HgMg3SeTe3 [R3m, no. 160] was studied in revTPSS (remark: doubtful: it includes the strain energy of another functional's geometry), where its heat of formation equals -0.76 eV/atom. Within MACE-MPA-0 (machine-learned potential), TaSbO [P21/c, no. 14] is found to have a heat of formation of -1.08 eV/atom. TiZrSr2O6 [P4mm, no. 99] was studied in PBEsol, where its heat of formation equals -3.30 eV/atom. Within r²SCAN+rVV10, TaTe2 [P63/mmc] (remark: doubtful: it includes the strain energy of another functional's geometry) is found to have a heat of formation of -0.37 eV/atom. AlInZr4C2 [P-6m2, no. 187] was studied in PBE, where its heat of formation equals -0.73 eV/atom. As measured, V3Si (Pm-3n) has a formation enthalpy of -150.62 kJ/mol (298 K). Within PET-OMat-S (machine-learned potential), A15 V3Si [Pm-3n] is found to have a heat of formation of -0.47 eV/atom. Pb4SSeTe2 [Pm, no. 6] was studied in PET-OMat-S (machine-learned potential) (remark: doubtful: it includes the strain energy of another functional's geometry), where its heat of formation equals -0.46 eV/atom. Within MACE-MPA-0 (machine-learned potential), TiZr2Hf2N5 [R-3m, no. 166] is found to have a heat of formation of -1.77 eV/atom. Within LDA, Cu2InScO4 [P2/m] is found to have a heat of formation of -2.01 eV/atom. ZrHf2O6 [P-3m1, no. 164] was studied in r²SCAN, where its heat of formation equals -3.81 eV/atom. TiCo2Nb [P4/mmm, no. 123] was studied in PBE, where its heat of formation equals -0.24 eV/atom. Within PET-OMat-S (machine-learned potential), AlGaIn2P4 [R3m, no. 160] is found to have a heat of formation of -0.35 eV/atom.